DFT results

HSE06 predicts that Eu-substituted m-phase HfO2 (P21/c) with a Eu cation fraction of 6.25% and a compensating O-vacancy fraction of 1.56% (cell and ions relaxed to zero stress, single Hf30Eu2O63 SQS cell) (remark: not checked against measurements) has a shortest edge of the pseudocubic cell of 5.168 Å, a middle edge of the pseudocubic cell of 5.189 Å and a longest edge of the pseudocubic cell of 5.333 Å.

DLPNO-CCSD(T)/CBS//B3LYP-D4 plus ωB97M-V/SMD solvation gives HF2⁻-mediated Si–Si scission of SiH3-SiH3 (a cluster representing silicon) in aqueous medium (3 added explicit waters, c(etchant) = 1 mol/L, associative path instead of the lowest path located) (remark: this method missed its lab check) a Gibbs energy barrier at 25 °C (largest rise from the reactants or any minimum reached first) of 111.8 kJ/mol.

rev-vdW-DF2 gives the decomposition of adsorbed Al(CH3CH(CH2)CH3)F2 to adsorbed AlF2 and CH3CH(CH2)CH3 on aluminum-terminated RuAl(100) (remark: this method missed its lab check) an activation barrier from the adsorbed reactant of 1.18 eV and an energy of the transition state relative to the gas-phase reactant of -1.41 eV.

RPBE predicts that Bi substituting for Al at the Σ7 (321)[-111] symmetric tilt grain boundary in fcc Al (one bismuth atom for every 0.30 nm² of grain boundary, elongated normal to it at 0 K with transverse dimensions constrained, 52-site bicrystal of least width 4.9 Å, boundaries separated by 14 Å, strain based on the clean bicrystal's length, positive values tensile) (remark: a rearranged structure's, as it has already given way in part) has a normal stress (at 12% strain) of 4.3 GPa, a normal stress (at 15% strain) of 5.2 GPa and a normal stress (at 18% strain) of 6.1 GPa.

harmonic transition-state theory on rev-vdW-DF2 gives the reaction Mo((CH3)3CN)(NH3)* → Mo((CH3)3CN)* + NH3* on Mo/N-terminated β-Mo2N(001) (remark: this method missed its lab check on barriers; the program warned about an electronic state) a log10 of the backward rate constant in s⁻¹ (300 °C, per site at unit coverages) of 6.1.

RPBE predicts that a substitutional W dopant (WRh) in rhodium metal in Fm-3m (remark: the same calculation in PBEsol missed its lab check) has a relaxation volume of 1.7 Å³, a slope of the formation energy with tensile biaxial strain in the (111) plane of -38 meV/% and a slope of the formation energy with tensile strain under uniaxial stress along [100] of -10 meV/%.

r2SCAN on r2SCAN+rVV10 geometries gives a free-standing (111) film of 5 cation layers cut from non-polar orthorhombic (Pbcn) HfO2 (indexed on a 4.9 × 5.7 × 5.2 Å cell, with 1 HF taken up on each face per 48 Å² cell) (remark: not checked against measurements; sensitive to the arrangement of H) a magnitude of the difference between its faces' vacuum levels of 0.00 eV.

HSE06 on r2SCAN+rVV10 geometries gives AlN in the B4 (wurtzite) structure ((0001) layer biaxially strained by 0%) (remark: this method missed its lab check) a calculated band gap of 5.6 eV.